When alpha-SrCN2 is calculated with r2SCAN+rVV10, the density is 3.23 g/cm³, the energy above competing phases is -396 meV/atom and the cohesive energy is 5.82 eV/atom.

We ran r²SCAN on Ca2Pd4Ge3 (Cmce) and found that its density is 7.43 g/cm³, its energy above competing phases is 52 meV/atom, its cohesive energy is 4.29 eV/atom and its states at Fermi level is 0.42 per eV per atom.

When Al5As3Se3 (Cm) is calculated with r²SCAN, the formation energy is -0.8 eV/atom.

When Sn2Ra3S7 (P2_1/c, #14) is calculated with r2SCAN+rVV10, the bulk modulus is 33 GPa.